## PbFCl-type bismuth oxybromide
r²SCAN results
theoretical smallest direct gap: 2.841 eV
experimental value: smallest direct gap = 3.0 eV (293 K, optical absorption)

## AlAs4In3 (space group Pm, no. 6)
r²SCAN results
theoretical smallest direct gap: 0.612 eV

## 2H-SnS2 (space group P-3m1), +2.25% shear strain between [0001] and [11-20]
HSE06+D3 results
theoretical smallest direct gap: 2.807 eV
energy relative to the unstrained cell: 0.217 meV/atom
shear stress: 0.129 GPa
experimental value: unstrained SnS2 (CdI2 type, P-3m1): smallest direct gap = 2.88 eV (single crystal, forbidden direct transitions, optical absorption)

## scheelite-type YVO4 (space group I41/a), +1% uniaxial strain along [001]
PBE0 results
theoretical smallest direct gap: 5.161 eV
experimental value: unstrained YVO4 (I41/amd): optical gap = 4.0 eV (absorption edge, approximate)

## Ga5InSb6 (space group P3m1, no. 156), ε_biax = -3% in the (10-10) plane, all other strains zero
HSE12s results
theoretical smallest direct gap: 0.303 eV
energy relative to the unstrained cell: 23.86 meV/atom
mean in-plane stress, positive in tension: -4.576 GPa

## Ag3Cl4Cu (space group I-42m, no. 121), ε_biax = +3.6% in the (100) plane, all other strains zero
DD-r2SCANH results
theoretical smallest direct gap: 3.163 eV

## Al2CO (aluminum monoxycarbide) (space group I-42d, no. 122)
evGW0@r2SCAN results
theoretical smallest direct gap: 3.711 eV

## InAlSb2 (space group R3m), -1.5% biaxial strain in the (0001) plane
TASK results
theoretical smallest direct gap: 1.429 eV